| Compound | Space group | Case | Functional | Remark | Result |
|---|---|---|---|---|---|
| monoclinic AsInLi<sub>4</sub>O<sub>6</sub> | #5 | Si<sub>As</sub> defect | r2SCAN with HSE06 band edges | further charges may be stable | ZPL (e⁻ capture at q = 0) 3.27 eV; relaxation energy E<sub>rel</sub> (electron capture, initial charge 0) 1.42 eV; mean phonon energy of the q → q − 1 electron-capture transition with q = 0 69 meV; HR factor S, lower limit (e⁻ capture, charge state 0) 20.6; classical electron capture barrier for charge state 0 0.60 eV; photoluminescence peak energy for radiative recombination of a conduction-band electron with the defect in charge state 0 1.84 eV |
| orthorhombic ordered Mg<sub>0.5</sub>Zn<sub>0.5</sub>Se | #26 | Al<sub>Mg</sub> defect | DD-RSH-CAM | - | charge-state transition level (+1/0) referenced to the VBM 3.76 eV; donor ionization energy (+1/0) 0.04 eV; acceptor ionization energy (0/−1) 3.79 eV; charge-state transition level (0/−1) under the CBM 0.01 eV |
| monoclinic ClCo<sub>2</sub>H<sub>3</sub>O<sub>3</sub> (110) | #12 | terminated by half a layer of Co over H | r2SCAN+U | - | surface formation energy 0.75 J m-2 |
| hexagonal LiO<sub>2</sub>Ta | #194 | V<sub>O</sub> defect | DD-RSH-CAM | - | acceptor ionization energy (0/−1) 2.18 eV; charge-state transition level (0/−1) under the CBM 0.78 eV; charge-state transition level (−1/−2) referenced to the VBM 2.67 eV; charge-state transition level (−1/−2) under the CBM 0.28 eV |
| trigonal As<sub>2</sub>CaMg<sub>2</sub> | #164 | La<sub>Ca</sub> defect | r2SCAN with HSE06 band edges | - | charge-state transition level (+1/0) referenced to the VBM 1.88 eV; donor ionization energy (+1/0) 0.03 eV |
| La3Nb8O24 | C2/m | (100) surface, ending in 2 O over Nb2O2 | r²SCAN | - | workfunction 5.22 eV |
| hexagonal Ni<sub>2</sub>S<sub>6</sub>Ta<sub>9</sub> (10-10) | #189 | terminated by Ta over TaS | r²SCAN | - | workfunction 3.40 eV |
| melilite-type O<sub>7</sub>Si<sub>2</sub>Sr<sub>2</sub>Zn | - | La<sub>Sr</sub> defect, at the chemical potential limit most favorable to the defect | r2SCAN with HSE06 band edges | further charges may be stable | formation energy (E<sub>F</sub> = E<sub>g</sub>/2) -0.43 eV |